DFT results

Mo(110), with half a layer of O in threefold hollows (2×1), surface Mo atom (bonded to 14 Mo, and to N of the adsorbate; 3.3 Å below the adsorbate-free surface's top heavy atom) beside reacted NF3 (split into N (on Mo) and 3 × F (on Mo)), coverage 0.89 per nm² by r2SCAN on r2SCAN+rVV10 geometries (remark: other products may be lower) -> Bader charge on Mo in the ground state 0.26 e, QTAIM charge of Mo in the presence of the core hole, including the hole's charge -0.23 e